DFT results

Formula, Space group, Theory, Remark, Result
Gd12Al12O35, P1, r²SCAN, the magnetic order is undecided, magnetic moment 0.00 μ_B/atom
MnGe₂O₆, P4₂/mnm, r2SCAN+U, -, B0 251 GPa